Computed values

| Crystal | Space group | Functional | Lattice constant a [Å] | Lattice constant c [Å] |
|---|---|---|---|---|
| Cu3Zn | P6_3/mmc | r2SCAN meta-GGA | 5.128 | 4.193 |
| Ba2SrIn | P4mm | r2SCAN meta-GGA | 4.224 | 11.19 |